Calculations on ordered PtGe₀.₅Si₀.₅ (space group Pm, No. 6) (pressurized to 6 GPa) with DFT-PBEsol yield a maximum distance from Pt to its first-shell neighbors of 3.023 angstrom and a relative change in volume ΔV/V_0 of -3.042 %.
With DFT-PBEsol, we obtain for Al₈CuPtIr₂ (space group C222, No. 21) (-1.2% uniaxial strain parallel to [001]) a maximum distance from Pt to its first-shell neighbors of 2.625 angstrom and an average transverse strain of 0.402 %.
Calculations on PtIrSi₂ (space group Pmn2₁, No. 31) with DFT-r2SCAN yield a maximum distance from Pt to its first-shell neighbors of 3.008 angstrom.
With DFT-r2SCAN, we obtain for FeB-type PtY a maximum distance from Pt to its first-shell neighbors of 3.029 angstrom.
With r²SCAN+D3(BJ), we obtain for PtTaS₄ (space group P2/m, No. 10) (pressurized to 1.5 GPa) a maximum distance from Pt to its first-shell neighbors of 2.419 angstrom and a relative change in volume ΔV/V_0 of -3.659 %.
With DFT-PBE, we obtain for Pt₃TiSi₃Ge (space group Pm, No. 6) (-1% uniaxial strain parallel to [010]) a maximum distance from Pt to its first-shell neighbors of 2.952 angstrom and an average transverse strain of 0.325 %.
Calculations on Pt₆Mo₂W (space group C2/m, No. 12) (-2.4% uniaxial strain parallel to [001]) with DFT-PBEsol yield a maximum distance from Pt to its first-shell neighbors of 2.804 angstrom and an average transverse strain of 0.649 %.
With DFT-PBE, we obtain for Ni₂PtMn (space group Pmm2, No. 25) a maximum distance from Pt to its first-shell neighbors of 2.744 angstrom.
With DFT-PBE, we obtain for NiPtFeMn (space group Pmmm, No. 47) (+1.6% biaxial strain parallel to (010)) a maximum distance from Pt to its first-shell neighbors of 2.681 angstrom and an out-of-plane strain ε_⊥ for the (010) orientation of -2.273 %.
With DFT-r2SCAN, we obtain for PtNi3Si4 (space group Pm) (-0.75% biaxial strain in the (001) plane) a maximum distance from Pt to its first-shell neighbors of 2.788 angstrom and an out-of-plane strain ε_⊥ for the (001) orientation of 0.695 %.
With PBE+D3(BJ), we obtain for Pt₂Ta₂SSe₇ (space group Pm, No. 6) (+1.5% biaxial strain parallel to (001)) a maximum distance from Pt to its first-shell neighbors of 3.080 angstrom and an out-of-plane strain ε_⊥ for the (001) orientation of -1.483 %.
Calculations on Ni₄Pd₂PtFe (space group Pmm2, No. 25) (+1% biaxial strain parallel to (010)) with DFT-PBEsol yield a maximum distance from Pt to its first-shell neighbors of 2.750 angstrom and an out-of-plane strain ε_⊥ for the (010) orientation of -1.182 %.
With DFT-PBEsol, we obtain for MnP-type PtSi (+3% uniaxial strain parallel to [001]) a maximum distance from Pt to its first-shell neighbors of 2.949 angstrom and an average transverse strain of -1.019 %.
Calculations on ordered PtSe₁.₇₅Te₀.₂₅ (space group Cm, No. 8) (-1.6% biaxial strain parallel to (001)) with r²SCAN+D3(BJ) yield a maximum distance from Pt to its first-shell neighbors of 2.645 angstrom and an out-of-plane strain ε_⊥ for the (001) orientation of 1.004 %.
With DFT-PBE, we obtain for Pd₄Pt₂GeSi₂ (space group Amm2, No. 38) a maximum distance from Pt to its first-shell neighbors of 3.219 angstrom.
With DFT (LDA), we obtain for Fe2Pt2PdNi (space group Cm) (+3.6% uniaxial strain along [100]) a maximum distance from Pt to its first-shell neighbors of 2.708 angstrom and an average transverse strain of -1.120 %.
Calculations on Ni₂PtRuGe₄ (space group Pm, No. 6) (-0.75% biaxial strain parallel to (010)) with DFT (LDA) yield a maximum distance from Pt to its first-shell neighbors of 2.889 angstrom and an out-of-plane strain ε_⊥ for the (010) orientation of 1.354 %.
Calculations on RhCoPt2 (space group C2/m) (+2% uniaxial strain along [001]) with DFT-PBEsol yield a maximum distance from Pt to its first-shell neighbors of 2.755 angstrom and an average transverse strain of -0.568 %.
With DFT-PBEsol, we obtain for Ni₃Pt₂Fe₃ (space group Pmmm, No. 47) (+0.5% biaxial strain parallel to (010)) a maximum distance from Pt to its first-shell neighbors of 2.582 angstrom and an out-of-plane strain ε_⊥ for the (010) orientation of -0.528 %.
With DFT-r2SCAN, we obtain for AgPtTa₃W₃ (space group Pmmm, No. 47) (-2.25% biaxial strain parallel to (001)) a maximum distance from Pt to its first-shell neighbors of 3.356 angstrom and an out-of-plane strain ε_⊥ for the (001) orientation of 2.337 %.
With DFT-PBEsol, we obtain for SnPdPtSi (space group Pmc2₁, No. 26) (-1% biaxial strain parallel to (010)) a maximum distance from Pt to its first-shell neighbors of 2.955 angstrom and an out-of-plane strain ε_⊥ for the (010) orientation of 1.214 %.
With DFT-PBEsol, we obtain for Fe3Pt4Ni5 (space group Pmmm) (+1.2% uniaxial strain along [001]) a maximum distance from Pt to its first-shell neighbors of 2.698 angstrom and an average transverse strain of -0.430 %.